DFT results

[DD-PBE0 on HSE06 geometries] w-aluminum nitride, hafnium–vacancy complex (Hf_Al–V_N), charge -1, spin 1/2, about C1 symmetry, nucleus: Al with 4 N at 1.87 to 1.90 Å, 5.3 Å from the atom with the most spin (remark: the isotropic part lacks core polarization): ²⁷Al Fermi contact coupling A_iso = 28.8 MHz, ²⁷Al dipolar hyperfine coupling b (A∥ = a_iso + 2b) = 1.78 MHz
[HSE06 ΔSCF on r2SCAN geometries] amorphous InGaZnO4, metal with a share of the trapped electrons at an O vacancy holding one H (charge -1; with two electrons trapped on metals) (remark: not checked against measurements; a learned potential made the glass; most sites may ionize in a larger cell; some sites aren't minima in HSE06; some sites include a lasting rearrangement of the glass; most sites are probably less stable than at charge +1): 1σ of the In 3d CLS (N = 50 sites with In as that atom) = 0.36 eV
[r²SCAN] polar orthorhombic Hf0.5Zr0.5O2 (S.G. 29, Pca21), 1.56% O site vacancies, uncompensated, 0% biaxially strained (001) film, disorder represented by a single Hf16Zr16O63 SQS, concerted polarization flip, polar and spacer layers exchanging roles (remark: not checked against measurements): ferroelectric switching barrier = 61.8 meV per formula unit, relative energy of the reversed state (initial state = 0, dopants not redistributed) = 8.2 meV per formula unit, Psp (half the switching charge along c) = 52.1 μC/cm²
[HSE06] HZO (space group Pc), tantalum–yttrium complex (Ta_Hf–Y_Zr), spin-1/2 center of approximate C1 symmetry in the +1 charge state, polar o-phase, Hf and Zr ordered on alternate (001) planes (remark: a lower, rearranged state exists): total hafnium spin population = -0.03 electrons, total oxygen spin population = 1.04 electrons, total tantalum spin population = 0.00 electrons, total yttrium spin population = 0.00 electrons, total zirconium spin population = -0.01 electrons
[PBEsol] Si(100)-(2×1):H,NH2 (one of each per dimer, NH2 at the same end of every dimer in a row), band of the symmetric N-H stretch of NH2 bonded to Hf and Si (one mode per cell) at the reacting site after the step N-H* + Hf(NEtMe)4 → N-Hf(NEtMe)3* + HNEtMe, simulation cell of 1.2 nm² (remark: not checked against measurements; the product may have lower forms): IIR per cell (E ⊥ surface) = 1.4 km/mol
[r2SCAN+rVV10] a 4-atom Nb cluster on monolayer MoSe2, unreacted with the surface (remark: this method missed its lab check): total energy difference, heaped or upright configuration minus flat-lying configuration = -0.64 eV
[r2SCAN ΔSCF] zinc-blende CdTe (space group F-43m), vacancy of Te next to a vacancy of Te, charge +2, atom: Te with 4 Cd at 2.78 to 2.92 Å, 4.6 Å from the defect (remark: such values missed their lab check, which had only other elements): ΔEB(Te 3d) relative to the perfect crystal = 0.76 eV, Te 3d initial-state CLS vs. defect-free bulk = 0.76 eV, ΔEB(Te 3d) due to final-state effects (vs. the pristine host) = 0.00 eV
[r²SCAN] amorphous In-Ga-Zn oxide (In:Ga:Zn = 3:2:1), O atom (bonded to 2 In and 2 Ga; 2.75 Å from the defect) at an O vacancy (charge 0; the missing O was bonded to 1 In and 2 Ga; nearest metals Ga at 1.5 Å, In at 1.9 Å, Ga at 2.2 Å, Ga at 3.4 Å and Ga at 3.5 Å) (remark: such values missed their lab check; a learned potential made the glass): oxygen-17 quadrupolar coupling C_Q = 3.22 MHz, EFG asymmetry parameter η = 0.39
[HSE06] β-Ga2O3 (space group C2/m), Re on Ga's site, on the Ga site with 6 O neighbours at a mean 2.00 Å, net spin 0 μB at charge +4 and 1 μB at charge +3, in a metastable form at charge +4: transition level (3+/4+) above Ev = 0.41 eV, transition level (3+/4+) below Ec = 3.80 eV
[r²SCAN] substitutionally Sb-doped Zn2SnO4 (P4122) (25% of Sn sites, 3.1×10²¹ cm⁻³), regularly spaced neutral dopants, constrained to the pristine r2SCAN cell, no SO coupling (remark: the same calculation in HSE06 missed its lab check): calculated Δ(EC − EV) of the pristine host with the same density n of jellium-compensated electrons = -0.042 eV, blue shift of the absorption edge of the undoped host at the same electron concentration in jellium = 1.892 eV, optical effective mass of the undoped host with the same number of electrons added in a jellium background = 0.585 m_0, bare plasma energy of the jellium-doped host at the same electron density = 2.70 eV
[LDA] Pbcn-HfO2 containing 3.12 at.% La (cation basis) and 1.56 at.% H (anion basis), cell and ions relaxed to zero stress, single Hf31LaO63H SQS cell (remark: not checked against measurements): shortest axis of the pseudocubic unit cell = 4.917 Å, intermediate pseudocubic lattice constant = 5.146 Å, longest edge of the pseudocubic cell = 5.614 Å
[HSE06] monoclinic hafnia, lanthanum–zirconium complex (La_Hf–Zr_Hf), charge +1, spin 1, about C1 symmetry, nucleus: O with 1 Zr at 2.05 Å, 1 Hf at 2.22 Å, 1 O at 2.29 Å and 1 La at 2.34 Å, with the most spin: oxygen-17 hyperfine interaction tensor eigenvalue closest to zero = 7.66 MHz, ¹⁷O principal hyperfine coupling constant (middle by magnitude) = 7.82 MHz, ¹⁷O A-tensor eigenvalue of largest magnitude = -111 MHz, core spin-polarisation contribution to A_iso(¹⁷O) = 34.1 MHz
[r2SCAN+rVV10] a 6-atom Sn cluster on bare TiC(100), lowest form found, unreacted with the surface (remark: this method missed its lab check; a larger cell may hold a lower, longer shape): per-atom dissociation energy of the supported cluster into isolated adatoms = 0.96 eV, dissociation energy for loss of one atom as an isolated adatom = 0.89 eV, binding energy per atom relative to free atoms (positive = bound) = 3.82 eV, dissociation energy into adsorbed 4-atom and 2-atom clusters = 0.38 eV, dissociation energy into adsorbed 3-atom and 3-atom clusters = 0.62 eV
[RPBE//rev-vdW-DF2] the reaction RuCl4* → RuCl3* + Cl* on Ru/Si-terminated CsCl-type RuSi(110) precovered with 4.1 N(CH3)2 per nm², 0.97 nm² cell (remark: the saddle has no imaginary mode on a rigid slab; the surface itself rearranges; the layer rearranges into a higher form than its reference, and a lower one may exist; any barrier to entering the layer is left out): transition-state level on the energy profile, with the gas-phase reactant as zero = 1.57 eV
[HSE06] 4H-SiC (space group P63mc), Al on Si's site next to B on Si's site, 4H polytype, charge -1, spin 1/2, on the hexagonal site of Si and the quasi-cubic site of Si, about Cs symmetry, nucleus: C with 4 Si at 1.88 to 1.89 Å, 2.95 Å from the atom with the most spin: carbon-13 contact hyperfine coupling = 13.5 MHz, anisotropic ¹³C HFC A_aniso (A∥ = A_iso + 2A_aniso) = 4.01 MHz, net unpaired spin inside the atomic Voronoi polyhedron = 0.036 electrons, PAW-sphere s spin population of the atom = 0.003 electrons, net p-electron spin within the atom's projector augmented-wave sphere = 0.021 electrons
[r2SCAN+rVV10] clean GaSb(110), reaction GeH4(g) → GeH3* + H* (dissociative adsorption; GeH3 goes to the Ga atom and H to the Sb atom) at two bonded surface atoms (bare Ga and bare Sb), 1.58 nm² cell: R(Ge-Ga) in the transition-state geometry, new bond = 2.61 Å, R(H-Sb) in the transition-state geometry, new bond = 2.09 Å, R(Ge-H) in the transition-state geometry, bond broken = 1.99 Å, lower bound on the imaginary frequency of the transition state = 607 cm-1